First-principles data

r2SCAN+SOC gives the (11-20) surface of Ti2InN [R-3m] (7.7 Å film) a work function of 3.68 eV.

r2SCAN+SOC gives the La3Cu (100) surface [Pnma] (thickness t = 7.0 Å) a work function of 2.84 eV.

HSE12s gives the B2 VRu (110) surface [Pm-3m] (thickness t = 6.3 Å) (remark: doubtful) a work function of 4.75 eV.

DFT (LDA) predicts that the TiPdGe (11-20) surface [P-6m2] (thickness t = 8.5 Å) has a work function of 4.70 eV.

DFT (r2SCAN) gives the ordered Hf0.5Zr0.5N (11-20) surface [P63/mmc] (thickness t = 7.9 Å) a work function of 3.42 eV.

HSEsol predicts that the γ′-Ni3Al (311) surface (thickness t = 5.3 Å) (remark: doubtful) has a work function of 4.39 eV.

hybrid DFT (HSE06) predicts that the (100) surface of Ge11C [C2] (8.1 Å film) (remark: doubtful) has a work function of 4.52 eV.

DFT-PBEsol predicts that the (311) surface of VIr3 [Pm-3m] (4.6 Å film) (remark: doubtful: this method may have relaxed the cell to another structure than the given one) has a work function of 4.98 eV.

DFT (r2SCAN) gives the TiTa (001) surface [P4/nmm] (thickness t = 19.3 Å) a work function of 3.26 eV.

hybrid DFT (HSE06) predicts that the (10-10) surface of Nb2Ni3Si [P63/mmc] (4.2 Å film) has a work function of 3.93 eV.

DFT (r2SCAN) gives the YNi2Zn4 (001) surface [P42/mnm] (thickness t = 6.0 Å) a work function of 3.99 eV.

hybrid DFT (HSE06) gives the PdNi2Si4 (11-20) surface [R-3m] (thickness t = 9.1 Å) a work function of 4.74 eV.

DFT-PBEsol predicts that the (10-10) surface of AlTiSiN [P63mc] (9.8 Å film) (remark: doubtful: a label or description may not fit the structure that was computed) has a work function of 3.79 eV.

DFT-PBEsol gives a sheet of Zr2VTe6 a work function of 4.91 eV.

DFT-PBEsol predicts that the ZrCoNiZn (110) surface [F-43m] (thickness t = 6.3 Å) has a work function of 4.21 eV.

DFT-PBEsol predicts that the CoNi2Se4 (001) surface [C2/m] (thickness t = 5.3 Å) has a work function of 5.09 eV.